Calculated properties

| Crystal | Space group | Case | Theory | Remark | Surface energy per unit area [J m⁻²] | experiment |
|---|---|---|---|---|---|---|
| Ti3CN2 | Immm | (010) surface, 6.3 Å film | LDA | doubtful: it includes the strain energy of another functional's geometry | 1.79 | - |
| orthorhombic NiFe(0 0 1) surface | Pmma | 4.3-Å-thick slab | PBEsol | - | 2.39 | - |
| tetragonal YInN2(1 1 0) surface | P4/mmm | 7.2-Å-thick slab | PBE | doubtful: it includes the strain energy of another functional's geometry | 0.75 | - |
| orthorhombic PdNiGeSi(1 0 0) surface | Pmn21 | 6.7-Å-thick slab | PET-OMat-S (machine-learned potential) | - | 1.19 | - |
| rock salt barium sulphide(1 1 0) surface | - | 13.7-Å-thick slab | PBEsol+D3(BJ) | - | 0.96 | - |
| Pd (palladium) | - | (1 1 1) surface, 6.8-Å-thick slab | optB88-vdW | doubtful: it includes the strain energy of another functional's geometry | 1.61 | Pd (fcc, Fm-3m): mean surface energy = 2.1 J/m² |
| orthorhombic Nb2V2CN3(1 0 0) surface | Imm2 | 7.2-Å-thick slab | PBEsol | - | 3.14 | - |
| rock-salt TiN | Fm-3m | (001) surface, 4.2 Å film | PBE | doubtful: it includes the strain energy of another functional's geometry | 1.26 | - |